Calculated properties

| crystal | space group | functional | remark | magnetic moment [μB/atom] |
|---|---|---|---|---|
| RuV2O7 | C2/c | r2SCAN+rVV10 | - | 0.00 |
| MnScThO5 | P21/c | r2SCAN+U | - | 0.00 |
| CuNbCO5 | P-1 | r2SCAN+rVV10 | the magnetic order is undecided | 0.00 |
| LaSi3As5 | P21 | r2SCAN+rVV10 | - | 0.00 |
| Cu5Si3 | P21/m | r2SCAN | - | 0.00 |
| Rb2K2ZrPo4 | I41/acd | r2SCAN | - | 0.00 |
| BiMoSbSe5 | P21/c | r2SCAN+rVV10 | - | 0.00 |
| FeCuC | P-3m1 | r2SCAN | the magnetic order is undecided | 0.91 |
| K2RuO2 | I4/mmm | r2SCAN | - | 0.00 |
| ScGa5As | P21/c | r2SCAN | - | 0.00 |
| Si2Sb2Te | P-3 | r2SCAN+rVV10 | - | 0.00 |
| β-TeO2 | - | HSE06+D3 | - | 0.00 |
| FeCoAu2 | I4/mmm | r2SCAN | the magnetic order is undecided | 1.29 |
| NdCuO3 | R-3c | HSE06 | 4f moments left out | 0.00 |
| Pb3Os2O8 | P2/m | HSE06 | - | 0.00 |
| Sn5Te4 | R-3m | r2SCAN+rVV10 | - | 0.00 |
| AlB | Cmcm | r2SCAN | - | 0.00 |
| TiSn3O5 | P21/m | r2SCAN+rVV10 | - | 0.00 |
| Cu2PO4 | C2/c | r2SCAN+rVV10 | - | 0.00 |
| Cu2HfRuS5 | I-4 | r2SCAN+rVV10 | - | 0.00 |
| Cu4ZrO4 | P2/c | r2SCAN | - | 0.00 |
| VFe6Ir2Ga3 | Imm2 | r2SCAN+rVV10 | - | 1.17 |
| In3C | Pm-3m | r2SCAN | - | 0.00 |
| NiAl3SiN5 | P21 | r2SCAN | the magnetic order is undecided | 0.10 |
| Bi2Nb4O13 | C2 | r2SCAN+rVV10 | - | 0.00 |
| Mg3ScAlN4 | Pna21 | r2SCAN | - | 0.00 |
| LiTa27O27 | P4/mmm | r2SCAN | - | 0.00 |
| Cu2Zr2O5 | P21/c | r2SCAN | - | 0.00 |
| Ti2VO5 | C2/c | r2SCAN+U | - | 0.00 |
| CuMnVSe4 | P4122 | r2SCAN+rVV10 | - | 0.71 |
| MgCr3Se4 | Pm-3m | r2SCAN | the magnetic order is undecided | 0.50 |
| BiCuNi2O6 | R-3 | r2SCAN+U+rVV10 | - | 0.00 |